Simulation summary

ZrO₂:Y (Pca2₁, 12.5% cation-site substitution, 3.12% of O sites vacant for charge balance) (zero pressure, one Zr₂₈Y₄O₆₂ SQS) was studied in r2SCAN+rVV10 (remark: a more distorted form of the stress-free polar phase is lower), where its average QTAIM atomic charge of Y equals 2.26 e, its average QTAIM atomic charge of Zr equals 2.68 e and its average QTAIM atomic charge of O equals -1.36 e.
MoCl5 adsorbed on a full inhibitor layer of butanethiol (bound by BuSH + OH* → C4H9S* + H2O; 4.1 per nm²), less one molecule per cell, on amorphous MoO₃ with an OH density of 4.1 nm⁻², as a model of native Mo oxide (surface cell area 1.46 nm², p = 10 Pa) was studied in transition-state theory on HSE06-D3(BJ)//r2SCAN+rVV10 (remark: not checked against measurements; one patch of a glass that a learned potential made; with estimated vibrations), where its log10 of the equilibrium fractional coverage of the molecular (non-dissociated) precursor state at 400 °C, ignoring its reactions equals -5.9.
Within detailed balance with unit sticking on r2SCAN+rVV10//rev-vdW-DF2, Al(CH₃CH(CH₂)CH₃)F₂ adsorbate on NiAl(110) with mixed Al/Ni termination (remark: the same calculation in rev-vdW-DF2 missed its lab check on binding energies) is found to have a desorption rate constant at 200 °C, log10(k/s⁻¹) of -4.5, a desorption rate constant at 300 °C, log10(k/s⁻¹) of -0.6 and a desorption rate constant at 400 °C, log10(k/s⁻¹) of 2.1.
Within HSE06 (partly with r2SCAN force constants) + T-matrix and Boltzmann transport, Bi on C's site in 3C-SiC (space group F-43m) (charge +1, no free-carrier scattering) (remark: the same calculation in r2SCAN missed its lab check on dopants that give free carriers; the defect's scattering is probably a little low) is found to have a κL at 300 K with 1 × 10¹⁷ defects/cm³ of 536 W/m-K, a kL (300 K, defect conc. 1e18 cm⁻³) of 505 W/m-K, a phononic thermal conductivity at 300 K with 1 × 10¹⁹ defects per cubic centimetre of 378 W/m-K and a kph (300 K, defect conc. 1e20 cm⁻³) of 152 W/m-K.
Within hybrid DFT (HSE06), a cobalt–germanium defect pair (Coᵢ–Ge_Si) in silicon-I (charge +1, spin 1, about C2v symmetry, nucleus: Si with 4 Si at 2.36 to 2.39 Å and 1 Co at 2.75 Å, 2.75 Å from the atom with the most spin, mean of 4 alike) is found to have an atomic spin population (Voronoi partitioning) of -0.007 electrons, an atomic s spin population ρs (PAW sphere) of 0.002 electrons, a p-orbital spin population in the atom's PAW sphere of -0.005 electrons and a d-projected spin magnetization within the atom's PAW sphere of 0.002 electrons.
ZrO₂:Ca (Pca2₁, 6.25% cation-site substitution, 3.12% of O sites vacant for charge balance) (zero pressure, one Zr₃₀Ca₂O₆₂ SQS) was studied in r2SCAN+rVV10 (remark: the polar phase is strongly distorted), where its mean static dielectric constant at fixed strain equals 32.2, its κ along the long axis a (static, fixed strain) equals 23.0, its ε22(0), electronic plus ionic, at fixed strain equals 30.0 and its polar-axis (c) static dielectric constant, strain-clamped equals 43.5.
the reaction Mo((CH3)3CN)2(N(CH3)2)2* → Mo((CH3)3CN)2(CH3NCH2)(N(CH3)2)* + H* on Mo(110) was studied in r2SCAN+rVV10//rev-vdW-DF2 (remark: this method puts whole depositions too far uphill), where its reaction energy with each species adsorbed separately equals -0.96 eV.
the gas-phase reaction SiH3N(C(CH3)(NCH3))(CH3) → HMe-amd + SiH2 (HMe-amd: N,N'-dimethylacetamidine) was studied in transition-state theory on r2SCAN-D4//PBE0-D3(BJ) with Lindemann falloff (remark: the same calculation in ωB97M-V missed its lab check on main-group rates; the saddle lies below the separated products), where its decadic logarithm of the maximum rate coefficient in s⁻¹ at 300 °C in 100 Pa of N₂ equals -8.1.